DFT results

When the reaction Ru(cod)(CO)3* → Ru(CO)3* + cod* on Ru(0001) precovered with 7.5 CO per nm² (1.59 nm² cell, cod: 1,5-cyclooctadiene) is calculated with harmonic transition-state theory on r²SCAN+rVV10//rev-vdW-DF2 (remark: the same calculation in rev-vdW-DF2 missed its lab check on clean surfaces' barriers; only an estimate, as no saddle converged; may be too fast, as any rise to the separated fragments isn't counted), the decadic logarithm of the reactive sticking coefficient at 300 °C in the absence of blocking by the layer is 0.0. When CH3CH2OH* dissociation to CH3CH2O* + H* on N(CH3)2/Mo(110) with 4.5 N(CH3)2 species/nm² (1.12 nm² cell) is calculated with harmonic transition-state theory on RPBE//rev-vdW-DF2 (remark: the layer rearranges into a higher form than its reference, and a lower one may exist; any barrier to entering the layer is left out), the decadic logarithm of the reactive sticking coefficient at 300 °C in the absence of blocking by the layer is -13.0. We ran harmonic transition-state theory on RPBE//rev-vdW-DF2 on the reaction Ir(cod)(Cp)* → Ir(cyclo[CCHCHCHCH])(cod)* + H* on Ir(211) precovered with 7.7 O per nm² (1.82 nm² cell, cod: 1,5-cyclooctadiene) (remark: the barrier may be too low, as DFT didn't follow the whole path; any barrier to entering the layer is left out; may be too fast, as any rise to the separated fragments isn't counted) and found that its decadic logarithm of the reactive sticking coefficient at 300 °C in the absence of blocking by the layer is -12.2. When adsorbed BH3 → adsorbed BH2 + adsorbed H on Rh(111) bearing 2.5 Me-amd ligands per nm² (1.57 nm² cell, Me-amd: N,N'-dimethylacetamidinate) is calculated with harmonic transition-state theory on r²SCAN+rVV10//rev-vdW-DF2 (remark: the same calculation in rev-vdW-DF2 missed its lab check on clean surfaces' barriers; any barrier to entering the layer is left out; the slab's lower magnetic state isn't used), the decadic logarithm of the reactive sticking coefficient at 300 °C in the absence of blocking by the layer is 0.0. We ran harmonic transition-state theory on rev-vdW-DF2 on the reaction SiH3OC(CH3)(CHC(CH3)(O))* → acac* + SiH3* on Ni/Si-terminated NiSi(010) (axes b < a < c) (acac: acetylacetonate) (remark: this method missed its lab check on barriers) and found that its reactive sticking coefficient at 300 °C (log10) is 0.0.